First-principles data

When TiSe2 (P-3m1) is measured, a = 3.536, c = 6.021 Å (1T, powder X-ray diffraction) and the density is 5.26 g/cm³ (hexagonal).
Q: What does PBE+D3(BJ) give for 1T-titanium(IV) selenide?
A: The lattice constant a is 3.481 Å, the lattice constant c is 5.857 Å, the density is 5.559 g/cm³ and the mean distance to the nearest neighbour is 2.541 Å.

Task: estimate the PBE result for KSbSe2 (space group P2/c, No. 13) (under biaxial strain of -1.5% in the (100) plane).
Answer: lattice constant a 6.702 Å, lattice constant b 6.531 Å, lattice constant c 13.34 Å, density 3.896 g/cm³, mean distance to the nearest neighbour 2.766 Å and shortest distance from Sb to its first shell of neighbours 2.600 Å